Simulation summary

r2SCAN run on trigonal SnCd2SSe2 [No. 156] finished: density = 4.887 g/cm3, mean nearest-neighbour distance = 2.650 Å, a = 4.246 Å, unit-cell edge length c = 11.61 Å, mean bond length between the Sn site and its 4 nearest neighbours = 2.908 Å